LDA gives AuNb (Pmma, #51) (same cell size and shape as NbPt) a density of states within about 0.2 eV of the Fermi energy of 0.671 states/eV per atom and an average Fermi velocity of 4.753 10⁵ m/s.
HISS predicts that AlInZr₂ (P4/mmm, #123) ((100)-plane biaxial strain: -1%) has a density of states within about 0.2 eV of the Fermi energy of 0.463 states/eV per atom, an average Fermi velocity of 5.570 10⁵ m/s, an E(ε) − E(0) of 3.358 meV atom⁻¹ and an average in-plane stress (σxx + σyy)/2 (tensile > 0) of -2.394 GPa.